First-principles data

formula & space group & system & method & remark & result & lab value \\
\hline
GaAlAsBi & R3m & - & PBE+D4 & - & density of electronic states g(E) within roughly 0.2 eV on either side of the Fermi level 0.076 states/eV per atom & - \\
2H-NbS$_2$ & - & isolated sheet, 2 layers & r2SCAN meta-GGA & - & density of electronic states g(E) within roughly 0.2 eV on either side of the Fermi level 0.902 states/eV per atom & - \\
rhombohedral SnBiSbTe$_4$ & R3m & - & PBE+rVV10L & - & volume 33.3 Å^3/atom & - \\
orthorhombic SiGe & Imm2 & aluminum substitutional on silicon (Al$_\text{Si}$) (site 1 of 3), 1 in 15 & DFT (PBEsol) & - & substitution energy E$_{sub}$ 0.65 eV & - \\
rhombohedral TiNbC$_2$ & R$\bar{3}$m & (11$\bar{2}$0)-oriented surface, 7.7 Å film & DFT (PBE) & - & WF 3.86 eV & - \\
B20 NiSi & - & (001)-oriented surface, 8.9 Å film & DFT-LDA & - & WF 4.82 eV & NiSi (Pnma): work function 4.82 eV \\
Janus PtSSe & P3m1 & sheet, 4 layers & rev-vdW-DF2 & doubtful & density of electronic states g(E) within roughly 0.2 eV on either side of the Fermi level 0.144 states/eV per atom & - \\
rhombohedral In$_2$SeS & R3m & isolated sheet, 4 layers & PBE+D3(BJ) & - & cleaving energy 0.31 J/m^2 & - \\